First-principles data

[r²SCAN] amorphous InGaZnO4, O atom (bonded to 1 In and 2 Ga; 3.39 Å from the defect) at interstitial H (charge -1; as a hydroxyl; nearest metals Ga at 2.2 Å, Ga at 2.5 Å, Ga at 2.7 Å, Zn at 2.8 Å and In at 3.0 Å) (remark: such values missed their lab check; a learned potential made the glass; metals trap two of the electrons, and in HSE06 such forms are almost never as stable as charge +1; includes a lasting rearrangement of the glass): ¹⁷O QCC (C_Q) = 4.97 MHz, asymmetry parameter of the nuclear quadrupole interaction = 0.33